MoCl₅* → MoCl₄* + Cl* on Si-terminated tetragonal MoSi₂(112) with 16.9 preadsorbed Si atoms/nm², slab area 1.24 × 10⁻¹⁴ cm² per cell by rev-vdW-DF2 (remark: the layer has a lower arrangement that the search missed; the surface itself rearranges; counts from the reactant's rearranged layer; the top may be too high, as its layer is in a higher form than the reactant's) => Mo-Cl separation at the saddle point for the dissociating bond 3.47 Å, ν‡ (magnitude of the imaginary frequency, fixed slab) 44 1/cm, transition-state net Bader charge of the adsorbate -1.57 e, zero-point energy contribution to the forward activation barrier -0.01 eV
the reaction Mo(HCl)NCl* → MoNCl* + HCl* on Mo/N-terminated β-Mo2N(001) by rev-vdW-DF2 => Mo-Cl separation at the saddle point for the dissociating bond 3.31 Å, ν‡ (magnitude of the imaginary frequency, fixed slab) 63 1/cm, transition-state net Bader charge of the adsorbate -0.91 e, zero-point energy contribution to the forward activation barrier -0.02 eV
dissociation of adsorbed MoCl₄ into adsorbed MoCl₃ and Cl on O-precovered Mo(110) (6.2 O atoms per nm²), slab area 1.12 × 10⁻¹⁴ cm² per cell by rev-vdW-DF2 (remark: the layer rearranges into a higher form than its reference, and a lower one may exist) => Mo-Cl separation at the saddle point for the dissociating bond 3.19 Å, ν‡ (magnitude of the imaginary frequency, fixed slab) 98 1/cm, transition-state net Bader charge of the adsorbate -1.48 e, zero-point energy contribution to the forward activation barrier -0.02 eV